r2SCAN meta-GGA run on Re (rhenium) (P63/mmc, #194), [2-1-10] tensile deformation with full transverse and shear relaxation (remark: in r2SCAN the structure is unstable, or nearly so, even before it's strained; the structure may change to another form before the highest stress) finished: separation of the neighboring rhenium atoms pulled apart most under tensile loading to 15.6% strain = 3.187 Å, separation of the neighboring rhenium atoms pulled apart most under tensile loading to 16.2% strain = 3.204 Å, separation of the neighboring rhenium atoms pulled apart most under tensile loading to 17.5% strain = 3.239 Å
r²SCAN+rVV10 run on one C atom on free-standing pristine monolayer 1H-WS2, at its deepest site (remark: a lower state that displaces an atom of the sheet isn't counted) finished: distance d from the membrane midplane = 0.00 Å, atoms-in-molecules (Bader) charge of the carbon atom = -0.72 e, magnetic moment in the PAW sphere of C = 0.00 μB, distance d(C–W) from the guest C to the sheet's closest W = 2.02 Å, largest sheet-atom displacement = 0.19 Å, M_tot (spin) = 0.00 μB